[ωB97X-D3(BJ)] vapor-phase ligand metathesis of SiF4 with SiH(CH3)3 giving SiHF3 and SiF(CH3)3: Si-F distance (reacting bond in the first reactant) = 1.57 Å, Si-F Mayer bond order (reacting bond in the first reactant) = 1.20, Hirshfeld charge on the Si in the first reactant = 0.69 e, Si-H distance (reacting bond in the second reactant) = 1.49 Å, Si-H Mayer bond order (reacting bond in the second reactant) = 0.94, Hirshfeld charge on the Si in the second reactant = 0.36 e
[ωB97X-D3(BJ)] pre-reaction complex of the gas-phase ligand exchange RhF6 + SiH3N(CH3)2 → Rh(N(CH3)2)F5 + SiH3F, spin multiplicity 4: Si-F distance (bond that the reaction forms) = 2.28 Å, Si-F Mayer bond order (bond that the reaction forms) = 0.21